Crystal & System & Method & Remark & Result \\
\hline
amorphous oxide with a metal composition of In:Ga:Zn = 1:1:4 & O atom (bonded to 3 In and 1 Zn; 2.84 Å from the defect) at an O vacancy (charge +2; the missing O was bonded to 1 In, 1 Ga and 2 Zn; nearest metals Zn at 1.7 Å, Zn at 2.1 Å, Ga at 2.3 Å, In at 2.7 Å and Zn at 3.1 Å) & r2SCAN meta-GGA & such values missed their lab check; a learned potential made the glass & quadrupole coupling C_Q of ¹⁷O 2.20 MHz; field-gradient asymmetry η 0.64 \\
a-InGaZnO4 obtained at a quenching rate of 270 K ps⁻¹ & O atom (bonded to 1 In, 1 Ga and 1 Zn; 2.77 Å from the defect) at an O vacancy (charge 0; the missing O was bonded to 1 In, 1 Ga and 2 Zn; nearest metals Ga at 1.7 Å, In at 1.8 Å, Zn at 2.5 Å, Zn at 2.6 Å and Ga at 3.4 Å) & HSE06 on r2SCAN geometries & such values missed their lab check; a learned potential made the glass & quadrupole coupling C_Q of ¹⁷O 5.72 MHz \\
amorphous oxide with a metal composition of In:Ga:Zn = 3:2:1 & O atom (bonded to 2 In, 1 Ga and 1 Zn at 1.88 to 2.58 Å), sample 1, generated by quenching, no defect introduced & r2SCAN meta-GGA & such values missed their lab check; a learned potential made the glass; the sign means little, as η is near 1 & quadrupole coupling C_Q of ¹⁷O 2.56 MHz; field-gradient asymmetry η 1 \\
amorphous oxide with a metal composition of In:Ga:Zn = 5:1:6 & O atom (bonded to 1 In, 1 Ga and 2 Zn; 3.02 Å from the defect) at interstitial H (charge -1; as a hydroxyl; nearest metals Zn at 2.1 Å, In at 2.4 Å, Zn at 2.5 Å, Zn at 2.6 Å and Zn at 2.9 Å) & r2SCAN meta-GGA & such values missed their lab check; a learned potential made the glass; the structure isn't a minimum in HSE06; it may ionize in a larger cell; metals trap two of the electrons, and in HSE06 such forms are almost never as stable as charge +1; includes a lasting rearrangement of the glass & quadrupole coupling C_Q of ¹⁷O -3.17 MHz; field-gradient asymmetry η 0.80 \\
amorphous In-Ga-Zn oxide (In:Ga:Zn = 1:3:2) & O atom (bonded to 2 Ga and 1 Zn at 1.82 to 1.92 Å), defect-free, quenched sample 5 & r2SCAN with semicore states & such values missed their lab check; a learned potential made the glass & quadrupole coupling C_Q of ¹⁷O 4.68 MHz \\
amorphous oxide with a metal composition of In:Ga:Zn = 2:2:1 & O atom (bonded to 4 In at 2.11 to 2.28 Å), sample 2, generated by quenching, no defect introduced & HSE06 on r2SCAN geometries & such values missed their lab check; a learned potential made the glass & quadrupole coupling C_Q of ¹⁷O 1.91 MHz \\
amorphous oxide with a metal composition of In:Ga:Zn = 4:2:3 & O atom (bonded to 3 In and 1 Zn; 3.23 Å from the defect) at interstitial H (charge -1; as H on metal; nearest metals In at 1.8 Å, Zn at 1.8 Å, Ga at 2.8 Å, In at 2.9 Å and Zn at 3.0 Å) & HSE06 on r2SCAN geometries & such values missed their lab check; a learned potential made the glass; usually not the lowest form at this charge & quadrupole coupling C_Q of ¹⁷O 1.79 MHz \\
amorphous oxide with a metal composition of In:Ga:Zn = 2:3:1 & O atom (neighbours Ga at 1.89 Å (which has 5 O), Ga at 1.89 Å (5 O), In at 2.21 Å (6 O); 2.42 Å from the defect) at interstitial H (charge -1; as H on metal; nearest metals Zn at 1.6 Å, Ga at 1.9 Å, Zn at 2.3 Å, Ga at 2.8 Å and Ga at 3.0 Å) & HSE06 on r2SCAN geometries & such values missed their lab check; a learned potential made the glass; usually not the lowest form at this charge & quadrupole coupling C_Q of ¹⁷O -3.98 MHz; field-gradient asymmetry η 0.61 \\